| crystal | space group | functional | spin splitting of the valence band [meV] | valence-band spin-splitting coefficient α [eV Å] | spin splitting of the conduction band [meV] |
|---|---|---|---|---|---|
| TlScGeI6 | P312 | r2SCAN + spin-orbit coupling | 170 | 0.66 | 42 |